DFT results

PET-OMat-S (machine-learned potential) run on rocksalt TaC (Fm3̄m) (remark: without LO-TO splitting) finished: ω_max(Γ) = 518 cm⁻¹